Computed values

When zinc-blende SiGe (F-43m) is calculated with WC (remark: doubtful: it includes the strain energy of another functional's geometry), the enthalpy of mixing ΔH_mix with respect to pure Fd-3m silicon and Fd-3m germanium is 18.93 meV per atom.

When Ge3 Si1 (P-4m2, #115) is calculated with PBE (remark: doubtful: it includes the strain energy of another functional's geometry), the enthalpy of mixing ΔH_mix with respect to pure Fd-3m silicon and Fd-3m germanium is 14.86 meV per atom.

When Ge5 Si3 (P-43m, #215) is calculated with LAK, the enthalpy of mixing ΔH_mix with respect to pure Fd-3m silicon and Fd-3m germanium is 35.99 meV per atom.

When Ge7 Si1 (P-43m, #215) is calculated with WC (remark: doubtful: it includes the strain energy of another functional's geometry), the enthalpy of mixing ΔH_mix with respect to pure Fd-3m silicon and Fd-3m germanium is 7.009 meV per atom.